Simulation summary

Compound & Symmetry & System & Method & Remark & Result & observed \\
\hline
HfZrO4 & Pc & neutral Hf interstitial, 24-atom cell & HSE06@PBE & - & calculated widest gap near the Fermi level 3.257 eV; calculated gap between filled and empty levels 0.830 eV & - \\
cubic ordered Ge$_{0.125}$Sn$_{0.875}$ & P-43m, no. 215 & In incorporated on the Ge sublattice ($\mathrm{In_{Ge}}$), 1 in every 4 substituted & r²SCAN & - & density of states within about 0.4 eV of the Fermi level 0.116 states/eV per atom & - \\
hexagonal GePdTi & P-62m, no. 189 & (10-10) surface, t$_{film}$ = 9.5 Å & GGA-PBEsol & - & mean distance to the nearest neighbour 2.534 Å; distance between the film's outermost nuclei 8.155 Å; shortest distance between two atoms 2.417 Å & - \\
ScInN2 & P4/mmm & (110) surface, 6.8 Å film & GGA-PBEsol & - & surface energy 1.1 J/m2 & - \\
rhombohedral RuTa & R-3m, no. 166 & (11-20) surface, t$_{film}$ = 7.3 Å & GGA-PBEsol & - & work function 4.1 eV & - \\
rhombohedral ordered PbS$_{0.8}$Se$_{0.2}$ & R-3m, no. 166 & - & PET-MAD-S 1.6 (machine-learned potential) & - & bulk modulus 55 GPa & - \\
ordered InI$_{0.625}$Cl$_{0.375}$ & - & isolated sheet & vdW-DF-cx & doubtful & ionization energy 4.7 eV & - \\
zinc-blende AlP & F-43m & (110) surface, 17.4 Å film & r²SCAN & - & ionization energy 6.0 eV & - \\
WC-type MoP & - & - & GGA-PBE & - & energy of formation -0.7 eV/atom & - \\
rhombohedral Cu$_4$Pt & R-3m, no. 166 & - & LDA & - & energy of formation 0.0 eV/atom & - \\
rhombohedral BiGeInTe$_4$ & R3m, no. 160 & isolated sheet, 2L & rVV10 & doubtful & ionization energy 4.9 eV & - \\
rutile-type F$_2$Mn & - & (001) surface, t$_{film}$ = 6.6 Å & GGA-PBEsol & not the ground state & net moment 1.7 μB/atom & - \\
rhombohedral CdHgSSe & R3m, no. 160 & (11-20) surface, t$_{film}$ = 8.5 Å & GGA-PBEsol & - & calculated band gap 1.0 eV & - \\
trigonal As$_2$Cd$_2$Sr & P-3m1, no. 164 & (10-11) surface, t$_{film}$ = 3.4 Å & HSE06@PBE & - & calculated smallest direct gap 1.382 eV & - \\
Ni5Pd3Ag2Cu2In4 & Cm & - & SevenNet-0 (machine-learned potential) & - & energy of formation -0.1 eV/atom & - \\
monoclinic Bi$_2$GaSbTe$_6$ & Cm, no. 8 & - & rev-vdW-DF2 & - & volume 33 Å³/atom & - \\
monoclinic ordered Zr$_{0.25}$Ti$_{0.75}$O$_2$ & P2, no. 3 & - & GGA-PBEsol & - & lattice constant a 4.660 Å; lattice constant b 5.539 Å; lattice constant c 4.959 Å & - \\
WC-type CMo & - & - & PET-OMat-S (machine-learned potential) & - & energy of formation -0.2 eV/atom & formation enthalpy -8.4 kJ/mol (simple hexagonal, 298 K) \\
HfO2 & Pca21 & (100) surface, 5.2 Å film & GGA-PBE & - & electron affinity 3.1 eV & HfO2 (phase not stated): electron affinity 2.5 eV \\
L12 Co$_3$Pt & - & (111) surface, t$_{film}$ = 6.2 Å & GGA-PBEsol & - & surface energy 2.2 J/m2 & - \\
anatase (O$_2$Ti) & - & (110) surface, t$_{film}$ = 6.6 Å & LDA & - & mean distance to the nearest neighbour 1.833 Å; distance between the film's outermost nuclei 5.524 Å; shortest distance between two atoms 1.776 Å & - \\
cubic Laves phase Zn$_2$Zr & - & In incorporated on the Zn sublattice ($\mathrm{In_{Zn}}$), 1 in every 16 substituted & GGA-PBEsol & - & substitution energy 0.2 eV & - \\
PdAg3 & I4/mmm & (100) surface, 4.1 Å film & GGA-PBEsol & doubtful & density of states within about 0.2 eV of the Fermi level 0.441 states/eV per atom & - \\
monoclinic As$_7$Ga$_3$In$_4$ & Cm, no. 8 & Fe incorporated on the Ga sublattice ($\mathrm{Fe_{Ga}}$) (site 3 of 3), 1 in every 9 substituted & GGA-PBEsol & - & lattice constant a 7.237 Å; lattice constant b 4.176 Å; lattice constant c 23.89 Å; mean distance from the doped site to its 4 nearest neighbours 2.394 Å; change in volume per atom -0.685 % & - \\